DFT results

tetragonal SnSrO₃ [I4/mcm, tetragonal], H in an interstitial position; r2SCAN with HSE06 band edges; donor level (+/0) above E_v: 3.46 eV; donor level (+/0) below E_c: 0.01 eV
Bi₂Ca₂Se₅ [P3̄m1, trigonal], F replacing Se, site 2d at 1/3 2/3 0.8; r2SCAN+rVV10 with HSE06 band edges (remark: further charges may be stable); transition level (+/-) above E_v: 0.93 eV; transition level (+/-) below E_c: 0.51 eV
BaPr2Sc2O7 [P42/mnm], Ba vacancy; DFT-HSE06 (remark: further charges may be stable; 4f levels left out); double acceptor level (-/2-) above E_v: 0.80 eV; double acceptor level (-/2-) below E_c: 4.37 eV
perovskite LuLaO₃, Zr replacing Lu; DFT-HSE06; donor level (+/0) above E_v: 5.26 eV; donor level (+/0) below E_c: 1.10 eV; transition level (0/2-) above E_v: 5.44 eV; transition level (0/2-) below E_c: 0.93 eV; triple acceptor level (2-/3-) above E_v: 5.65 eV; triple acceptor level (2-/3-) below E_c: 0.71 eV